Compound & System & Theory & Remark & Result \\
\hline
methyl-terminated amorphous SiO2 with residual OH (2.8 Si-CH3 and 1.4 OH per nm²), a model of SiOCH & bis(ethylcyclopentadienyl)ruthenium adsorbed on a full inhibitor layer of octylphosphonic acid (bound by OctPO3H2 + OH* → PC8H18O3* + H2O; 0.7 per nm²), supercell area of 1.45 nm² & ωB97M-V//r²SCAN+rVV10 & not checked against measurements; one patch of a glass that a learned potential made; the slab may have a lower form & E_ads of the molecule (negative = bound) -1.03 eV \\
clean a-InGaZnO4 slab & surface In atom (bonded to 4 O, and to O of the adsorbate; 1.1 Å below the adsorbate-free surface's top heavy atom) beside reacted acetic acid (split into C2H3O2 (on In and Zn) and H (on O)), surface coverage 0.86 nm⁻² & r²SCAN on r²SCAN+rVV10 geometries & one small patch, and a learned potential made the glass; other products may be lower & Bader charge on In in the ground state 1.92 e; Bader charge of In with the core hole (hole charge included) 2.37 e \\